Crystal & System & Method & Remark & net Ru atom uptake per ALD cycle at 100 °C [atoms/nm²] \\
\hline
thermal ALD of Ru on Ru(10-15) from Ru(N,N'-dimethylacetamidinate)2(CO)$_{2}$, followed by N$_{2}$H$_{4}$ & doses: 10 Pa for 2 s then 100 Pa for 10 s, with 5 s purges, Me-amd: N,N'-dimethylacetamidinate & a mean-field microkinetic model on rev-vdW-DF2 (worse than guessing on published processes) & this model missed its lab check; every site acts as a step edge in the model; the precursor already loosens a ligand as it lands; the model has no sink for the precursor's carbon, so any that stays limits growth; by-products leave only because the model's crowding weakens their binding; self-limited growth; not yet steady & 0.25 \\